Calculated properties

Crystal	System	Functional	Remark	Result
aminated (001) surface of monoclinic HfO2 with bridging NH2 and OH densities of 3.8 and 3.8 nm⁻², respectively	Mo(CO)6 adsorbed, 1.06 nm² surface unit cell	r2SCAN+rVV10	the slab has a lower form	change in the cell's dipole moment on adsorption (positive if its positive end points outward) 0.08 e Å; zero-point correction to the adsorption energy 0.02 eV; harmonic entropy of adsorption (250 °C, 1 bar) -172 J/(mol K)
bare W(110) slab	reaction [C4H9S]* + AlEt3 → Et* + [C4H9S]AlEt2 (AlEt3 = triethylaluminium) at a full inhibitor layer of butanethiol (bound by BuSH → C4H9S* + ½ H2; 6.1 per nm²), cell footprint 1.48 nm², gas pressure set to 10 Pa	transition-state theory on rev-vdW-DF2//r2SCAN+rVV10	not checked against measurements; an inhibitor lifts off the surface, over an unknown barrier; from a constrained structure, not a true saddle; the final products' energy is unknown; with estimated vibrations	log10 of the net rate per site in s⁻¹, ignoring competing reactions (150 °C) -50.8; log10 of the net rate per site in s⁻¹, ignoring competing reactions (250 °C) -41.7; log10 of the net rate per site in s⁻¹, ignoring competing reactions (350 °C) -35.5
bare (100) face of TiN	reaction CH3S* + H2 → MeSH + H* at a full inhibitor layer of methanethiol (bound by MeSH → CH3S* + ½ H2; 6.2 per nm²), 1.78 nm² surface unit cell	optB88-vdW//r2SCAN+rVV10	r2SCAN+rVV10 missed its lab check on layers' densities and losses	activation barrier (from the adsorbed state) 0.99 eV; transition-state energy (relative to the separated reactants) 0.90 eV; reaction energy (from the separated reactants to the adsorbed products) 0.60 eV; reaction energy (from the separated reactants to the separated products) 1.60 eV; desorption energy of the gaseous product 0.99 eV
0.25 ML O(hcp)/Ru(0001) in the (2×2) phase	reaction Ru(EtCp)2 → C14H17Ru* + H* (by C-H scission, on the surface's metal atoms; Ru(EtCp)2 = bis(ethylcyclopentadienyl)ruthenium) at a full inhibitor layer of butanethiol (bound by BuSH → C4H9S* + ½ H2; 5.7 per nm²), cell footprint 1.76 nm², gas pressure set to 10 Pa	transition-state theory on optB88-vdW//r2SCAN+rVV10	not checked against measurements; from a constrained structure, not a true saddle; the final products' energy is unknown; with estimated vibrations	log10 of the net rate per site in s⁻¹, ignoring competing reactions (150 °C) -63.8; log10 of the net rate per site in s⁻¹, ignoring competing reactions (250 °C) -51.7; log10 of the net rate per site in s⁻¹, ignoring competing reactions (350 °C) -43.4
bare Cu(110) slab	HfCl4 adsorbed on a full inhibitor layer of aniline (bound by aniline → C6H6N* + ½ H2; 3.7 per nm²), less one molecule per cell,, cell footprint 1.08 nm², gas pressure set to 10 Pa	transition-state theory on optB88-vdW//r2SCAN+rVV10	not checked against measurements; with estimated vibrations	log10 of the equilibrium fractional coverage by the intact molecule, ignoring reactions (250 °C) 0.0
methylated amorphous SiO2 (a model of SiOCH), with 2.8 Si-CH3 and 1.4 OH per nm², carrying the product of O-H* + Ru(dmpd)2 → O-Ru(dmpd)* + Hdmpd	reaction Ru(dmpd)* + H2 → RuH* + Hdmpd, 1.45 nm² cell, gas at 10 Pa	transition-state theory on HSE06-D3(BJ)//r2SCAN+rVV10	not checked against measurements; a spin crossing wasn't calculated; one patch of a glass that a learned potential made; the precursor's own reaction is doubtful; the product can fall back, so it assumes a further step that takes 1 s; the slab may have a lower form	log10 of the net rate per site in s⁻¹, ignoring competing reactions (150 °C) -7.5; log10 of the net rate per site in s⁻¹, ignoring competing reactions (250 °C) -8.2; log10 of the net rate per site in s⁻¹, ignoring competing reactions (350 °C) -8.7; log10 of the net rate per site in s⁻¹, ignoring competing reactions (450 °C) -9.0